NaLiO [F-43m] by DFT-PBEsol → highest zone-center phonon frequency of the computed cell 467.1 cm-1